RPBE predicts that substitutional Zn at the Al site of the Σ5 (310)[001] symmetric tilt grain boundary in CsCl-type RuAl (one solute atom per 0.84 nm²) (remark: not checked against measurements) has a Rice-Wang ΔW_sep per solute, most favorable free-surface site on either side of the fracture (< 0 embrittling) of -0.19 eV.
r2SCAN on HSE06 geometries predicts that a missing silicon atom (v_Si) in Si2N2O [Cmc21] (charge +1, spin 1/2, about C1 symmetry, nucleus: Si with 1 O at 1.62 Å and 3 N at 1.72 to 1.73 Å, 4.3 Å from the atom with the most spin) (remark: the state is in doubt) has a Voronoi atomic spin population ρ of 0.000 electrons.
optB88-vdW//rev-vdW-DF2 predicts that the (201) surface of HfSi [Pnma] (outer planes as cut: Si/Si/HfSi/Hf at depths of 0.0/0.3/0.9/1.5 Å, axes: 6.9 × 3.8 × 5.2 Å) (remark: not checked against measurements) has a workfunction of 4.76 eV.
PBE0-D3(BJ) on r2SCAN+rVV10 geometries gives the reaction Si-O + HF → Si-F + H-O of one molecule with one Si-O bond in SiOₓ (amorphous, x = 1.75, cell formula Si40O70) (at one 1.62 Å bond picked as typical, with the attacked Si bonded to 4 O, and the leaving O to 2 Si at an angle of 135° to the bond) (remark: the same calculation in r2SCAN+rVV10 missed its lab check on reaction energies; the glass is a bond-switching model; the attacked bond doesn't fully break) a reaction energy relative to the gas-phase molecule and the pristine glass (negative = exothermic) of 0.81 eV.
HSE06 hybrid DFT gives a vacancy of Pt beside a vacancy of Se in free-standing monolayer 1T-PtSe2 (remark: may be a broken-symmetry spin state; such sites, shapes and spins missed their lab check) a net magnetic moment from spin at q = 0 of 0.0 Bohr magnetons.
B2GP-PLYP-D3(BJ)//ωB97X-D3(BJ) predicts that the polar dissociation of an isolated Y(SH)3 molecule to Y(SH)2⁺ and SH⁻ by electron impact (remark: not checked against measurements) has a minimum energy thermochemically required for the reaction at 0 K of 8.06 eV.
rev-vdW-DF2 predicts that CHC(ads) on Al3Sc(111) with Al/Sc termination has a net adsorbate charge (Bader partitioning of the electron density) of -2.93 e, a ΔWF on adsorption, 1.16 nm² per adsorbate of -0.18 eV and a top harmonic vibrational frequency of the adsorbed species of 2900 cm-1.
transition-state theory on rev-vdW-DF2//r2SCAN+rVV10 (no better than guessing on published processes) gives the initial uptake of bis(ethylcyclopentadienyl)ruthenium after the inhibitor C6H6 (100 Pa; a layer with a one-molecule gap in each cell wherever it stays) on bare Ru(0001) versus methylated amorphous SiO2 (a model of SiOCH), with 2.8 Si-CH3 and 1.4 OH per nm² (precursor at 10 Pa) (remark: this method missed its lab check on sticking probabilities; first steps on ideal surfaces, not a film's selectivity; one patch of a glass that a learned potential made; the limits are for a further step that takes 1 s or no time; the slab may have a lower form; this approach missed its lab check on selectivity; uptake on Ru(0001) is rough; uptake on SiOCH may be too high) a lower limit of log10 r_uptake(Ru(0001)) − log10 r_uptake(SiOCH) at 150 °C of 13.4 and an upper limit of the common logarithm of the uptake rate on Ru(0001) divided by that on SiOCH, 150 °C of 16.4.
r2SCAN meta-GGA predicts that C [Fd-3m] (in tension along [221], other stresses relaxed) has a strain perpendicular to both the pulling direction and [1-10] at 1% axial extension of -0.1 %, a strain perpendicular to both the pulling direction and [1-10] at 2.5% axial extension of -0.2 %, a strain perpendicular to both the pulling direction and [1-10] at 5% axial extension of -0.3 %, a strain perpendicular to both the pulling direction and [1-10] at 7.5% axial extension of -0.5 %, a strain perpendicular to both the pulling direction and [1-10] at 10% axial extension of -0.6 % and a strain perpendicular to both the pulling direction and [1-10] at 12.5% axial extension of -0.7 %.
LC-ωPBE-D3(BJ)/SMD//B3LYP-D4 gives the reaction SiF3(OSiH3) + H2O2 → SiF3(OOH) + SiH3(OH) in aqueous solution (undissociated molecules at 1 mol/L in pure water, no explicit solvent) (remark: checked against only a few measurements) a ΔG at 25 °C of 48.2 kJ/mol.
transition-state theory on optB88-vdW//r2SCAN+rVV10 predicts that the reaction [C6H4N3]H* + Hf(NMe2)4 → [C6H4N3]Hf(NMe2)3* + HNMe2 (Hf(NMe2)4 = tetrakis(dimethylamido)hafnium) at a full inhibitor layer of benzotriazole (bound by benzotriazole → C6H5N3*; 1.9 per nm²) on bare (0001) face of ruthenium (1.57 nm² cell, gas at 10 Pa) (remark: not checked against measurements; a higher saddle may lie on the way; with estimated vibrations) has a log10(r_net / s⁻¹) per site at 150 °C, competing reactions neglected of 4.0, a log10(r_net / s⁻¹) per site at 250 °C, competing reactions neglected of 2.4 and a log10(r_net / s⁻¹) per site at 350 °C, competing reactions neglected of 1.0.
ωB97M(2) with measured sublimation enthalpies and rev-vdW-DF2's formation energy of the solid gives the reaction Ni(iPr-dad)2(g) + 3 AlH3(N(CH3)3)(g) → NiAl3(s) + 4 CH3CH(CH3)NCH2(g) + 3 N(CH3)3(g) + 5/2 H2(g) (iPr-dad: 1,4-diisopropyl-1,4-diazabutadiene) (remark: the same calculation in ωB97M-V missed its lab check) a reaction enthalpy at 298 K of -0.44 eV.
scalar-relativistic Hartree-Fock gives a single gas-phase pair of neutral Be and Rh atoms (lowest electronic state found, relative to the separate atoms) (remark: not checked against measurements) an interaction energy at a separation of 0.4 Å of 733.6 eV, an interaction energy at a separation of 0.45 Å of 527.2 eV, an interaction energy at a separation of 0.5 Å of 388.4 eV, an interaction energy at a separation of 0.6 Å of 223.5 eV, an interaction energy at a separation of 0.7 Å of 133.6 eV and an interaction energy at a separation of 0.8 Å of 80.59 eV.
r2SCAN ΔSCF on r2SCAN+rVV10 geometries gives a C atom (bonded to H, O and 2 C) of intact adsorbed iPrOH on amorphous InGaZnO4 with 6.9 OH groups/nm² (coverage 0.86 per nm²) (remark: its lab check passed, but had no case like this; one small patch, and a learned potential made the glass; the surface is metastable, as it has a lower form) a C 1s core-level binding energy (CLBE, from the surface's pre-adsorption vacuum level, aligned to one measured peak) of 291.77 eV.
a collision-limit estimate on CCSD(T)//PBE0-D3(BJ) gives the gas-phase reaction AlMeCl2(PH3) → AlMeCl2 + PH3 (remark: not checked against measurements) an upper-limit estimate of log10(k∞ / s⁻¹) at T = 200 °C of 10.7, an upper-limit estimate of log10(k∞ / s⁻¹) at T = 300 °C of 11.7 and an upper-limit estimate of log10(k∞ / s⁻¹) at T = 400 °C of 12.5.
r2SCAN+rVV10 predicts that the reaction Si-H* + EtOH → Si-OEt* + H2 (EtOH = ethanol) on Si(100)-(2×1), with one H on each dimer atom (1.18 nm² cell) has a final-state (FS) bond length of the new O–Si bond of 1.65 Å.